Simulation summary

Crystal, System, Functional, Remark, "Hydrogen binding energy relative to the interstitial 4.8 Å inside amorphous Hf0.5Zr0.5O2, with the Fermi level at the silicon valence band maximum (positive if bound) [eV]", "H passivation (binding) energy vs. interstitial H at 4.8 Å depth in amorphous Hf0.5Zr0.5O2, EF − EV = Eg/2 in Si, positive if bound [eV]"
H at an O vacancy near the interface of a Hf0.5Zr0.5O2/SiO2 stack on Si(001), 0.1 Å into a-Hf0.5Zr0.5O2 from interface 2 (first SiO2-Hf0.5Zr0.5O2 interface), HSE06, one site in one model; the defect moves or rebonds away from this site; includes a wider rearrangement of the stack; a lower structure may be missing; the passivant doesn't stay bonded at the defect; its depth differs with its charge; not checked against measurements, 0.40, -0.16